Simulation summary

1. interstitial H near the HfO2/GaAs(001) interface, the GaAs being Ga-terminated, 0.1 Å into the GaAs from interface 2, the lower cation-terminated (001) face of GaAs against HfO2, bonded to 1 O at charge +1, bonded to 1 Ga + 1 Hf at charge -1: r2SCAN (remark: one site in one model; shallow levels aren't counted) stable charge state at the VBM of GaAs 1 e, charge state with the lowest formation energy for E_F at the CBM of GaAs -1 e
2. arsenic vacancy (V_As) close to the interface of gallium-terminated GaAs(001) with Al2O3, 7.6 Å from interface 1 toward the GaAs bulk, top cation-terminated (001) GaAs/Al2O3 boundary, bonds to 4 Ga: HSE06 (remark: one site in one model; shallow levels aren't counted; the defect moves or rebonds away from this site) stable charge state at the VBM of GaAs 1 e, charge state with the lowest formation energy for E_F at the CBM of GaAs -3 e